## aqueous Si-N scission with H<sub>3</sub>PO<sub>4</sub> as the etching species (Si(CH<sub>3</sub>)(OH)<sub>2</sub>-NHSiH<sub>3</sub> cluster for SiCN), 3 further explicit waters, etchant at 1 mol/L, associative path
ωB97M-V/SMD//B3LYP-D4 results
remark: this method missed its lab check; ωB97M-V's Si-N barriers are far below those from measured etch rates
activation free energy at 25 °C (largest rise from the reactants or any earlier minimum): 43.7 kJ/mol
base-10 logarithm of the per-bond Eyring rate in s⁻¹ at 25 °C and an etchant concentration of 1 mol L⁻¹: 5.1
Eyring log(k<sub>2</sub>/M⁻¹ s⁻¹) per bond at 25 °C and infinite dilution: 5.1

## am-Ga<sub>2</sub>O<sub>3</sub>, Ga atom (bonded to 5 O; 3.72 Å from the defect) at interstitial H (charge -1; as H on metal; nearest metals Ga at 1.6 Å, Ga at 2.1 Å, Ga at 2.8 Å, Ga at 2.8 Å and Ga at 3.5 Å)
HSE06 on r²SCAN geometries results
remark: such values missed their lab check; a learned potential made the glass; usually not the lowest form at this charge
C_Q (e²qQ/h) of ⁷¹Ga: -8.8 MHz

## dissociation of Al(N(CH<sub>3</sub>)<sub>2</sub>)2Br* into Al(N(CH<sub>3</sub>)<sub>2</sub>)2* and Br* on Al-terminated γ-TiAl(110)
harmonic transition-state theory on rev-vdW-DF2 results
remark: this method missed its lab check on barriers
log10 k<sub>fwd</sub> (s⁻¹) at 200 °C: 9.6
log10 k<sub>fwd</sub> (s⁻¹) at 300 °C: 10.1
log10 k<sub>fwd</sub> (s⁻¹) at 400 °C: 10.5
common logarithm of the rate constant of the back reaction in s⁻¹ per site, at 300 °C and unit coverages: 11.2
base-10 logarithm of the reactive sticking coefficient at 300 °C: 0.0

## Sb adatom on a free-standing 1H-WSe<sub>2</sub> monolayer with a nearest-neighbour Se divacancy in the top layer
HSE06+rVV10 on r²SCAN+rVV10 geometries results
remark: not checked against measurements
permeation barrier through the sheet from the upper side, relative to the adsorption site where the atom lands: 5.74 eV
penetration barrier from below, relative to the landing site: 2.17 eV

## α-quartz SiO2 in P3221, interstitial Si, charge +3, spin 1/2, about C1 symmetry, nucleus: Si with 3 O at 1.58 to 1.78 Å and 1 Si at 2.61 Å, part of the defect and with the most spin
DD-PBE0 on HSE06 geometries results
remark: this charge is never the stable one; the isotropic part lacks core polarization
isotropic hyperfine constant a(²⁹Si): -1943 MHz
axial component b of the ²⁹Si hyperfine tensor (A∥ = a + 2b): -57.6 MHz

## cubic C in Fd-3m, arsenic at a substitutional site (As<sub>C</sub>), charge +1
PBEsol (partly with r²SCAN force constants) + T-matrix results
remark: not checked against measurements; from a small supercell, whose images affect the defect strongly
resonance frequency for phonon scattering: 8.7 THz

## trigonal tantalum nitride (Ta<sub>2</sub>N) in P-31m, manganese diffusing by the vacancy mechanism, on Ta's site, paired with a vacancy of Ta
r2SCAN results
remark: not checked against measurements; activation energies built on it missed their lab check
migration barrier within the (001) plane: 3.45 eV
E<sub>m</sub> (3D), upper bound: 3.80 eV
E<sub>saddle</sub>,max (solute hops) − E<sub>min</sub> (solute–vacancy pair): 1.96 eV

## bare Ru(0001), reaction [C4H10O3P]* + MoCl5 → Cl* + [C4H10O3P]MoCl4* at a full inhibitor layer of butylphosphonic acid (bound by BuPO3H2 → PC4H10O3* + ½ H2; 5.7 per nm²), less one molecule per cell,, 1.57 nm² cell, gas at 10 Pa
transition-state theory on r²SCAN+rVV10 results
remark: not checked against measurements; each molecule is taken to wait as the bound ion; from a constrained structure, not a true saddle; includes a rearrangement of the surface; the reference layer relaxed to a lower form; the top may be a constrained point on the way into the layer; with estimated vibrations
log10 of the reactive sticking coefficient at 400 °C: 0.0

## dissociation of adsorbed SiH<sub>2</sub>I<sub>2</sub> into SiHI<sub>2</sub>* and H* on Si-terminated t-WSi<sub>2</sub>(112) (tetragonal)
optB88-vdW//rev-vdW-DF2 results
remark: the same calculation in rev-vdW-DF2 missed its lab check
transition-state energy relative to the adsorbed reactant: 0.22 eV
saddle-point energy with respect to the gaseous reactant: -0.48 eV

## O vacancy with added NH near the interface of amorphous Al<sub>2</sub>O<sub>3</sub> on amorphous In<sub>3</sub>GaZn<sub>2</sub>O<sub>8</sub>, 0.4 Å into the amorphous In3GaZn2O8 from interface 1
HSE06 results
remark: one site in one model; this method missed its lab check
isotropic HFCC (14N) of the atom with the largest spin population, charge state +3: 33.1 MHz

## pre-reaction complex of the gas-phase addition MoO<sub>2</sub>F<sub>2</sub> + H<sub>2</sub>O → MoO(OH)<sub>2</sub>F<sub>2</sub>, singlet
r²SCAN-D4//ωB97X-D3(BJ) results
remark: not checked against measurements
ΔH_298 with respect to the isolated reactants: -49.7 kJ/mol

## tetragonal BaTiO<sub>3</sub> in P4mm, arsenic substituting for barium (As<sub>Ba</sub>)
r2SCAN results
remark: the perfect host is probably unstable at 0 K
shortest As–O separation, defect charge +3: 1.77 Å
displacement of As from the lattice site in charge state +3: 1.37 Å
shortest As–O separation, defect charge +2: 1.85 Å
displacement of As from the lattice site in charge state +2: 1.12 Å
shortest As–O separation, defect charge +1: 1.83 Å
displacement of As from the lattice site in charge state +1: 0.95 Å

## cubic intermetallic NiAl in Pm-3m, off-center H on Ni's site
PBEsol + defect scattering theory results
remark: not checked against measurements
residual resistivity per atomic percent in the dilute limit: 5.05 μΩ cm per at.%

## A15 Nb3Os in Pm-3n, r2SCAN structure
r²SCAN + spin-orbit coupling + Boltzmann transport with a constant mean free path results
remark: not checked against measurements
transverse Lorentz-force magnetoresistance Δρ/ρ (mean over three axes, B × MFP = 100 T nm): 1.3 %
transverse Lorentz-force magnetoresistance Δρ/ρ (mean over three axes, B × MFP = 1000 T nm): 49 %
longitudinal orbital magnetoresistance Δρ/ρ at Bℓ = 100 T nm, averaged over three axes: 0.64 %
longitudinal orbital magnetoresistance Δρ/ρ at Bℓ = 1000 T nm, averaged over three axes: 15 %

## the gas-phase dissociative ionization e⁻ + RuF2(OH) → RuF2 + OH⁺ + 2 e⁻
B2GP-PLYP-D3(BJ)//ωB97X-D3(BJ) results
remark: not checked against measurements
thermodynamic threshold (T = 0 K): 15.33 eV

## a-InGaZnO<sub>4</sub> at a low density of 4.75 g/cm³, Zn atom (with a share of the trapped electrons; neighbours O at 1.92 and 1.93 Å; nearest metal In at 2.51 Å; 4.99 Å from the defect) at interstitial H (charge -1; as a hydroxyl; nearest metals Ga at 2.4 Å, In at 2.5 Å, Zn at 2.7 Å, In at 2.9 Å and In at 3.0 Å)
LAK on r²SCAN geometries results
remark: such values missed their lab check; a learned potential made the glass; metals trap two of the electrons, and in HSE06 such forms are almost never as stable as charge +1
⁶⁷Zn quadrupolar coupling constant C_Q: 42.6 MHz
asymmetry η<sub>Q</sub> of the quadrupole coupling tensor: 0.08